Simulation summary

Within HISS, an IrSi(010) slab in P2_1/c (film thickness 11.4 Å) is found to have a calculated E_g of 0.00 eV. Within DFT-HSE06, Ba2ZnO3 in C2/c is found to have a calculated E_g of 4.44 eV. Within mBEEF, the (100) surface of HfCoSi in I4/mmm (7.4 Å film) is found to have a calculated E_g of 0.00 eV. Within HSE06+D3, Si2SSe3 in C2/m is found to have a calculated E_g of 3.11 eV. Within DFT-HSE06, a (100) thin film of BaPt2Ga2 (≈9 Å thick, Ga → Al substitution at the outermost Ga sites) is found to have a calculated E_g of 0.00 eV. The (010) surface of ZrTi4Ir in C2/m (6.7 Å film) was studied in DFT-HSE06, where its calculated E_g equals 0.00 eV. a Pt7Pd2(0001) slab in P-31m (film thickness 13.5 Å) was studied in DFT-HSE06, where its calculated E_g equals 0.00 eV. Within BEEF-vdW, Ta5Cr in Cmmm is found to have a calculated E_g of 0.00 eV. A (110) thin film of Ta5Nb4Pt (around 9 Å thick, {110} surface in the parent cubic setting, substitutional Hf on the outermost Nb sites) was studied in DFT-r2SCAN, where its calculated E_g equals 0.00 eV. Within DFT-HSE06, a (110) thin film of HfAu2Zn (≈9 Å thick, Hf → Zr substitution at the outermost Hf sites) is found to have a calculated E_g of 0.00 eV. a Zr2ZnIn(110) slab in P4/mmm (film thickness 6.4 Å) was studied in DFT-r2SCAN, where its calculated E_g equals 0.00 eV. MgTl2SiTe4 in I-42m was studied in DFT-HSE06, where its calculated E_g equals 1.16 eV. Within AM05, AuZnPd2In2 in Cm is found to have a calculated E_g of 0.00 eV. Within DFT-PBEsol, FePd4Co2Pt2 in C2/m is found to have a calculated E_g of 0.00 eV. TaFeRhZn in F-43m was studied in PBEsol+DMFT, where its calculated E_g equals 0.00 eV. Within HISS, a PtAgCu2(110) slab in P4/mmm (film thickness 7.9 Å) is found to have a calculated E_g of 0.00 eV.